Calculated properties

crystal & symmetry & case & method & remark & result \\
\hline
Er₂NiBi₂(101̄4) surface & R3m & - & RPBE & - & RPBE E_ad(CH₃) 0.46 eV \\
NdRh₂As₂(112) surface & P4/nmm & - & RPBE & - & RPBE E_ad(CH₃) 0.78 eV; RPBE adsorption energy of C 2.59 eV; RPBE adsorption energy difference ΔE_C − ΔE_CH₃ 1.81 eV \\
Pt2InSn2 & P63mc & (0001) surface & RPBE & - & RPBE E_ad(CH₃) 0.69 eV; RPBE adsorption energy of C 4.49 eV; RPBE adsorption energy difference ΔE_C − ΔE_CH₃ 3.81 eV \\
ZrCoP(210) surface & Pnma & - & RPBE & - & RPBE E_ad(CH₃) 0.75 eV; RPBE adsorption energy of C 2.16 eV; RPBE adsorption energy difference ΔE_C − ΔE_CH₃ 1.41 eV \\
TbCo₂In(001) surface & Pmma & - & RPBE & - & RPBE E_ad(CH₃) 0.83 eV; RPBE adsorption energy of C 3.02 eV; RPBE adsorption energy difference ΔE_C − ΔE_CH₃ 2.19 eV \\
EuIr₂Sb₂(001) surface & P4/nmm & - & RPBE & - & RPBE E_ad(CH₃) 0.39 eV; RPBE adsorption energy of C 2.48 eV; RPBE adsorption energy difference ΔE_C − ΔE_CH₃ 2.09 eV \\
Pd₄PtSnP(211) surface & Pmma & - & RPBE & - & RPBE E_ad(CH₃) 0.16 eV; RPBE adsorption energy of C 2.02 eV; RPBE adsorption energy difference ΔE_C − ΔE_CH₃ 1.86 eV \\
Gd₂Ni₄GaP₃(001) surface & P4mm & - & RPBE & - & RPBE E_ad(CH₃) 0.38 eV; RPBE adsorption energy of C 2.41 eV; RPBE adsorption energy difference ΔE_C − ΔE_CH₃ 2.02 eV \\
LaPtInSn2 & P4/nmm & (112) surface & RPBE & relaxed again to a volume 8% larger than its try's & RPBE E_ad(CH₃) 0.79 eV \\
θ-CuGa₂(101) surface & - & - & RPBE & relaxed again to a volume 9% larger than its try's & RPBE E_ad(CH₃) 0.75 eV \\